When a defect pair of tellurium incorporated on the arsenic sublattice and interstitial hydrogen (Te_{As}–H_{i}) in zinc-blende AlAs (charge 0, C3v symmetry, local vibrational mode: the 2nd highest of 2, a bend or wag of H across its bond to Al, 2-fold degenerate) is calculated with r2SCAN, the Δω_harm (H→D at the defect) is -204.8 cm-1 and the ν(H)/ν(D) (harmonic, H → D at the defect) is 1.384.

We ran r2SCAN on a defect pair of aluminum on a lattice site and nitrogen on a lattice site (Al_{Ge}–N_{Ge}) in diamond-cubic Ge (space group Fd-3m) (at the measured lattice, charge 0, C3v symmetry, local vibrational mode: the 4th highest of 4) and found that its isotopic shift in harmonic frequency on replacing the defect's ¹⁴N with ¹⁵N is -1.0 cm-1.

We ran r2SCAN on a defect pair of carbon incorporated on the sulfur sublattice and tungsten incorporated on the molybdenum sublattice (C_{S}–W_{Mo}) in 2H-MoS2 (space group P63/mmc) (2H polytype, at the measured lattice, charge 0, Cs symmetry, local vibrational mode: the highest of 3, mainly a stretch of W-C) and found that its harmonic isotope shift ν(¹³C) − ν(¹²C) for substitution of the defect C atom is -24.2 cm-1.

When a defect pair of scandium incorporated on the hafnium sublattice and silicon incorporated on the hafnium sublattice (Sc_{Hf}–Si_{Hf}) in ferroelectric orthorhombic HfO2 (charge -1, C1 symmetry, local vibrational mode: the 2nd highest of 2, mainly a stretch of O-Si) is calculated with r2SCAN (remark: its lab check passed, but had no case like this; the structure may be metastable in r2SCAN; may lie within the host's longitudinal optical band), the isotopic shift Δν in the harmonic approximation (³⁰Si relative to ²⁸Si at the Si atom of the defect) is -3.6 cm-1 and the harmonic isotopic shift on replacing ¹⁶O with ¹⁸O at a site 1.67 Å from the defect's Si is -26.7 cm-1.

We ran r2SCAN on a defect pair of germanium incorporated on the zirconium sublattice and silicon incorporated on the zirconium sublattice (Ge_{Zr}–Si_{Zr}) in m-ZrO2 (charge +1, C1 symmetry, local vibrational mode: the highest of 3, mainly a stretch of O-Si) (remark: its lab check passed, but had no case like this) and found that its isotopic shift Δν in the harmonic approximation (³⁰Si relative to ²⁸Si at the Si atom of the defect) is -7.5 cm-1 and its harmonic isotopic shift on replacing ¹⁶O with ¹⁸O at a site 1.64 Å from the defect's Si is -30.3 cm-1.

We ran r2SCAN on a defect pair of boron incorporated on the gallium sublattice and tin incorporated on the gallium sublattice (B_{Ga}–Sn_{Ga}) in cubic GaAs (charge +1, Cs symmetry, local vibrational mode: the 3rd highest of 3) and found that its Δω_harm (¹¹B→¹⁰B at defect B) is 22.1 cm-1.

When a defect pair of beryllium incorporated on the gallium sublattice and beryllium incorporated on the gallium sublattice (Be_{Ga}–Be_{Ga}) in α-GaN (charge -1, Cs symmetry, local vibrational mode: the highest of 9) is calculated with r2SCAN (remark: may lie within the host's longitudinal optical band), the change in harmonic vibrational frequency upon ¹⁵N labeling of one ¹⁴N located 1.70 Å from the Be of the defect is -4.4 cm-1.

We ran r2SCAN on Mg on Si's site next to interstitial F in 4H-SiC (space group P63mc) (4H polytype, charge 0, Cs symmetry, local vibrational mode: the 4th highest of 6, mostly of atoms other than the defect's F and Mg, in a phonon gap) (remark: its lab check passed, but had no case like this) and found that its ²⁴Mg → ²⁶Mg isotope shift of the harmonic frequency (defect Mg atom substituted) is -1.0 cm-1.

We ran r2SCAN on a defect pair of a missing copper atom and interstitial hydrogen (v_{Cu}–H_{i}) in cuprite (Cu2O) (charge 0, C3v symmetry, local vibrational mode: the 4th highest of 5, mostly of atoms other than the defect's H, 2-fold degenerate, in a phonon gap) (remark: its lab check passed, but had no case like this; may depend on the cell's size and k-points) and found that its Δω_harm (H→D at the defect) is -7.5 cm-1 and its ν(H)/ν(D) (harmonic, H → D at the defect) is 1.016.

We ran r2SCAN on beryllium incorporated on the aluminum sublattice (Be_{Al}) in sapphire (Al2O3) (charge 0, C1 but nearly C3 symmetry, local vibrational mode: the only one) (remark: its lab check passed, but had no case like this; a nearby empty level may soften the modes too much; may lie within the host's longitudinal optical band) and found that its harmonic isotopic shift on replacing ¹⁶O with ¹⁸O at a site 1.59 Å from the defect's Be is -6.0 cm-1.

When a defect pair of fluorine incorporated on the oxygen sublattice and silicon incorporated on the lanthanum sublattice (F_{O}–Si_{La}) in hexagonal La2O3 (charge +2, at a 6-fold site of O, Cs symmetry, local vibrational mode: the 4th highest of 4, mainly a stretch of O-Si) is calculated with r2SCAN (remark: its lab check passed, but had no case like this), the isotopic shift Δν in the harmonic approximation (³⁰Si relative to ²⁸Si at the Si atom of the defect) is -10.1 cm-1.